Within GLLB-SC, the lead scandium niobium oxide Pb2ScNbO6 (space group P4/mmm) (remark: doubtful) is found to have an orientationally averaged effective hole mass (harmonic average) of 0.622 m_e.
cubic perovskite CdCsF3 (space group Pm-3m) ((001)-plane biaxial strain: -2.4%) was studied in DFT (PBE) (remark: doubtful), where its orientationally averaged effective hole mass (harmonic average) equals 0.985 m_e.
Hf2ZrMoO8 (space group Amm2) was studied in DFT (PBE), where its orientationally averaged effective hole mass (harmonic average) equals 1.725 m_e and its largest on-site spin moment equals 1.698 μ_B.
InGaAl3N5 (space group R3m) was studied in PW91, where its orientationally averaged effective hole mass (harmonic average) equals 0.676 m_e.